* amorphous InGaZnO4, O atom (bonded to 2 In and 1 Ga; 3.94 Å from the defect) at an O vacancy holding two H (charge +2; as one H on metal and a hydroxyl; the missing O was bonded to 3 In; nearest metals In at 2.0 Å, In at 2.1 Å, In at 2.3 Å, Zn at 3.1 Å and In at 3.2 Å): HSE06 on r2SCAN geometries (remark: such values missed their lab check; a learned potential made the glass; the sign means little, as η is near 1) quadrupole coupling C_Q of ¹⁷O 3.62 MHz